Task: estimate the r2SCAN with HSE06 band edges result for a Zn substitutional on Ti (Zn_{Ti}) in rhombohedral barium titanium oxide (Δμi = 0 for all elements, relative to the elemental phases) (remark: not checked against measurements).
Answer: formation energy with Fermi level in mid gap 6.62 eV and most stable charge with Fermi level in mid gap -2 e

Task: estimate the r2SCAN+rVV10 with HSE06 band edges result for a Si substitutional on Pb (Si_{Pb}) in galena (lead sulphide) (Δμi = 0 for all elements, relative to the elemental phases) (remark: not checked against measurements).
Answer: formation energy with Fermi level in mid gap 0.89 eV and most stable charge with Fermi level in mid gap 2 e

Task: estimate the r2SCAN with HSE06 band edges result for a Sr substitutional on Ga (Sr_{Ga}) in ordered Ga₀.₇₅Al₀.₂₅P (P-43m) (ordered alloy, elemental reference states for all atomic chemical potentials) (remark: not converged with the cell's size; not checked against measurements).
Answer: formation energy with Fermi level in mid gap 1.46 eV and most stable charge with Fermi level in mid gap -1 e

Task: estimate the HSE06 result for a P substitutional on Al (P_{Al}) in ordered Ga₀.₅Al₀.₅Sb (P-4m2) (ordered alloy, elemental reference states for all atomic chemical potentials) (remark: not checked against measurements).
Answer: formation energy with Fermi level in mid gap 2.28 eV, most stable charge with Fermi level in mid gap 1 e, formation energy with Fermi level at valence band top (charge +2) 1.38 eV, formation energy with Fermi level at valence band top (charge +1) 1.73 eV and formation energy with Fermi level at valence band top (charge 0) 2.44 eV

Task: estimate the HSE06 result for Br on O's site in MgZnO2 (Pmc21) (an ordered alloy, on the 2a site with 2 Mg + 2 Zn neighbours at a mean 1.98 Å, with the pure elements as reservoirs) (remark: not checked against measurements).
Answer: formation energy with Fermi level in mid gap 2.14 eV, most stable charge with Fermi level in mid gap 1 e and formation energy with Fermi level at valence band top (charge +1) 0.21 eV

Q: What does r2SCAN with HSE06 band edges give for a Gd substitutional on Al (Gd_{Al}) in ordered In₀.₂₅Al₀.₇₅As (P-43m) (ordered alloy, elemental reference states for all atomic chemical potentials) (remark: the guest's 4f shell is frozen; not checked against measurements)?
A: The formation energy with Fermi level in mid gap is -0.40 eV and the most stable charge with Fermi level in mid gap is 0.00 e.